DFT results

Within PBE0, UB2 (space group P6/mmm) (remark: in its own antiferromagnetic order) is found to have a total magnetic moment per atom of 0.0 μB/atom. covellite copper(II) sulfide was studied in RPBE, where its ΔEf equals -0.1 eV atom⁻¹. In the lab, it shows a formation enthalpy of -53 kJ/mol (hexagonal). Pb₃Bi(PO₄)₃ (space group No. 9) was studied in HSE06, where its computed smallest direct gap equals 5.14 eV. Within AM05, bixbyite In2O3 (space group Ia-3) is found to have a C33 of 237 GPa, a C44 of 60.2 GPa and a C66 of 60.2 GPa. Within QSGW, Ba3MgTa2O9 (space group P-3m1) (on the r2SCAN structure) is found to have a computed Eg of 6.6 eV. cubic magnesium germanide (r2SCAN-optimized structure) was studied in r2SCAN with independent particles and HSE06's gap, where its high-frequency dielectric constant ε∞ equals 13.1. In experiments on it, the electronic permittivity is 13.9. SmBiW2O9 (space group Pnma) was studied in optB86b-vdW, where its ΔEf equals -2.5 eV atom⁻¹. β-gallium(II) sulfide was studied in HSE06+D3, Reuss's bound, as under hydrostatic pressure, where its incompressibility equals 36 GPa. When GaS (P63/mmc) is measured, the bulk modulus is 37 GPa. rock-salt CsF (space group Fm-3m) (on the r2SCAN structure) was studied in RPA, where its ΔEf equals -2.9 eV atom⁻¹. Measurements on it find a formation enthalpy of -554.7 kJ/mol (298 K). AuIn₂ (space group No. 225) was studied in B3LYP, where its isotropic shear modulus equals 15.3 GPa, its E_iso equals 41.0 GPa, its ν_iso equals 0.342, its C11 equals 60.6 GPa, its C12 equals 34.8 GPa and its C13 equals 34.8 GPa. Within PBE, FeSi2 (space group Cmce) is found to have a longitudinal wave velocity vl of 8.42 km/s, a S-wave velocity VS of 5.09 km/s and a θ_Debye of 722 K. As measured, it has a Debye temperature of 630 K (0 K, calorimetric, heat capacity). Li₂SiO₃ (lithium metasilicate) (space group No. 36) was studied in vdW-DF3-opt2, where its ΔEf equals -2.7 eV atom⁻¹. As measured, it has a formation enthalpy of -1648.5 kJ/mol (298 K).